{"formula": "aqueous [RuO2(C2O4)(H2O)]", "case": "trigonal bipyramidal, triplet, ligand bound by 2 carboxyl O; ligand, in any protonation state: oxalate", "xc": "ωB97M-V/SMD//B3LYP-D4 with no outer waters", "intrinsic atomic orbital charge on Ru [e]": 1.77, "intrinsic atomic orbital charge on the oxalate ligand [e]": -1.12, "mean intrinsic atomic orbital charge per oxo ligand [e]": -0.45, "intrinsic atomic orbital charge on the water ligand [e]": 0.24, "intrinsic atomic orbital charge on the most positive H [e]": 0.459, "spin population on Ru": 0.85}